DFT results

Q: What does LAK on r2SCAN geometries give for an In atom (bonded to 5 O; 3.38 Å from the defect) at interstitial H (charge -1; as a hydroxyl; nearest metals Zn at 2.4 Å, Ga at 2.5 Å, In at 2.5 Å, In at 2.8 Å and Ga at 3.2 Å) in amorphous InGaZnO4 of low density (5.53 g/cm³) (remark: such values missed their lab check, which had only other elements; a learned potential made the glass; metals trap two of the electrons, and in HSE06 such forms are almost never as stable as charge +1; includes a lasting rearrangement of the glass)?
A: The indium-115 quadrupolar coupling C_Q is 260 MHz.